At the r2SCAN meta-GGA level, an H atom (neighbours Ga at 1.71 Å (which has 3 O), Zn at 1.76 Å (3 O); nearest O at 2.60 and 2.73 Å) at an O vacancy holding one H (charge 0; as H on metal; the missing O was bonded to 1 In, 1 Ga and 2 Zn; nearest metals Ga at 1.8 Å, Zn at 2.1 Å, In at 2.4 Å, Zn at 2.6 Å and Ga at 2.6 Å) in amorphous InGaZnO4 (cooled at 270 K/ps) (remark: not checked against measurements; a learned potential made the glass; this form is never the stable one in HSE06) shows a ¹H isotropic hyperfine parameter a of 26.6 MHz, a ¹H hyperfine coupling tensor principal component (smallest in magnitude) of 24.3 MHz, an A_mid(¹H) (hyperfine principal value of intermediate magnitude) of 25.0 MHz and a ¹H A-tensor principal value (largest by absolute value) of 30.4 MHz.